Computed values

Q: What does MS0 give for ZrCu4S4(001) (I-42m) (thickness t = 10.7 Å)?
A: The theoretical minimum direct band gap is 1.564 eV.

Q: What does HSE12 give for lithium cyanide (Pnma)?
A: The theoretical minimum direct band gap is 7.990 eV.

Q: What does HISS give for ordered InP0.4As0.2Sb0.4 (Imm2)?
A: The theoretical minimum direct band gap is 0.464 eV and the directionally averaged hole effective mass (harmonic mean) is 0.272 m0.

Q: What does HISS+SOC give for ScYTe3(010) (P21/m) (thickness t = 6.3 Å)?
A: The theoretical minimum direct band gap is 1.647 eV.

Task: estimate the PBEsol result for ordered K0.5Na0.5HgBr3 (R-3).
Answer: theoretical minimum direct band gap 2.167 eV

Task: estimate the HISS result for a film, in (110) orientation, of SnPb3Se4 (~12 Å thick ({100} of the parent cubic lattice), outermost Sn replaced by Ge).
Answer: theoretical minimum direct band gap 1.472 eV

Q: What does r2SCAN give for ordered Mg0.4Hg0.2Zn0.4Se (R3m)?
A: The theoretical minimum direct band gap is 1.032 eV.

Task: estimate the r²SCAN+rVV10 result for half-Heusler NiTiGe(110) (thickness t = 11.9 Å).
Answer: theoretical minimum direct band gap 0.298 eV

Task: estimate the HSE06 result for zinc carbodiimide(11-20) (R-3m) (thickness t = 9.7 Å).
Answer: theoretical minimum direct band gap 3.604 eV

Task: estimate the HSEsol result for CdSrBaAs2(100) (Cmc21) (thickness t = 9.0 Å).
Answer: theoretical minimum direct band gap 1.065 eV

Q: What does r²SCAN+D4+SOC give for Sr2SbBr(101) (I41/amd) (thickness t = 17.5 Å)?
A: The theoretical minimum direct band gap is 1.400 eV.

In the lab, bulk CaTaNO2 (Pnma) shows an optical gap of 2.4 eV (powder, diffuse reflectance onset).
Task: estimate the r2SCAN result for the (100) surface of CaTaNO2 (I4/mcm) (10.9 Å film).
Answer: theoretical minimum direct band gap 2.098 eV

Q: What does LDA give for Bi5SbS3Te6 (Cm)?
A: The theoretical minimum direct band gap is 0.511 eV.

Task: estimate the HSE06 result for ordered Ga0.75Al0.25P0.75Sb0.25(11-20) (R3m) (thickness t = 6.0 Å).
Answer: theoretical minimum direct band gap 0.817 eV

Q: What does LDA give for Na2KP (Pmmn)?
A: The theoretical minimum direct band gap is 0.184 eV.

Task: estimate the PBEsol result for FeSbSe (P21/c).
Answer: theoretical minimum direct band gap 0.624 eV

Q: What does v2-sregTM give for CuSiAsS(11-20) (R3m) (thickness t = 9.4 Å)?
A: The theoretical minimum direct band gap is 0.676 eV.

Q: What does HSE06 give for the (010) surface of Ga2BP3 (Cm) (10.9 Å film)?
A: The theoretical minimum direct band gap is 1.616 eV.

Task: estimate the HSE06+D3(BJ) result for a sheet of SnZnSe2 (P63mc) (2 layers).
Answer: theoretical minimum direct band gap 1.436 eV

Q: What does HSE06+D3 give for a two-dimensional (2D) nanosheet of scandium(III) iodide (R-3) (3-layer slab)?
A: The theoretical minimum direct band gap is 3.423 eV.

Task: estimate the HSEsol result for Sn3GeS4Se4 (Pm).
Answer: theoretical minimum direct band gap 1.239 eV

Task: estimate the r2SCAN result for Ni5Nb3Sb5 (C2).
Answer: theoretical minimum direct band gap 0.748 eV

Q: What does HISS give for SnInBr3(11-20) (R3c) (thickness t = 15.9 Å)?
A: The theoretical minimum direct band gap is 2.789 eV.

Q: What does PBEsol+D3(BJ) give for B3PAsSb(010) (Cm) (thickness t = 6.8 Å)?
A: The theoretical minimum direct band gap is 0.732 eV.

Q: What does PBEsol give for In4RbI5(100) (I4/m) (thickness t = 10.9 Å)?
A: The theoretical minimum direct band gap is 1.851 eV.

Q: What does HSE06 give for ordered Mg0.5Cd0.5S(010) (Pmmn) (thickness t = 15.9 Å)?
A: The theoretical minimum direct band gap is 2.413 eV.

Q: What does HSE06+D3 give for a two-dimensional (2D) nanosheet of ordered Sn0.5Ge0.5Se2 (P21/m) (2-layer slab)?
A: The theoretical minimum direct band gap is 1.038 eV.

Task: estimate the mBEEF result for Tl2FrCl3(100) (I4/mmm) (thickness t = 4.7 Å).
Answer: theoretical minimum direct band gap 4.148 eV

Task: estimate the r²SCAN+rVV10 result for CoNbGe(110) (F-43m) (thickness t = 10.0 Å) (remark: doubtful: the gap is so narrow that the bands may be crossed or inverted).
Answer: theoretical minimum direct band gap 0.107 eV

Task: estimate the HSE06 result for La2MgO4(110) (Cmce) (thickness t = 12.5 Å).
Answer: theoretical minimum direct band gap 4.440 eV

Q: What does LDA give for ordered In0.4Ga0.6As0.2Sb0.8(11-20) (R3m) (thickness t = 6.6 Å)?
A: The theoretical minimum direct band gap is 0.472 eV.

Task: estimate the HISS+SOC result for ordered GaP0.2As0.6Sb0.2(010) (Cm) (thickness t = 8.1 Å).
Answer: theoretical minimum direct band gap 2.003 eV